DFT results

When V2TiTa2C5 in R3m is calculated with DFT-PBEsol, the heat of formation is -0.65 eV per atom.

When Nb4WSe10 in R3m (+1.5% biaxial strain in the (0001) plane) is calculated with rVV10, the calculated band gap is 0.00 eV.

We ran EAM (force field) on Pd$_{2}$Co$_{3}$Pt$_{2}$Ni in #119 (-1.5% (100) biaxial strain) and found that its mean atomic volume is 12.8 Å3/atom.

We ran PET-OMat-S (machine-learned potential) on Sn7S2Se2Te3 in C2/m and found that its minimum optical phonon frequency ω$_{min}$ at the Γ point (imaginary modes negative) is -45.53 1/cm.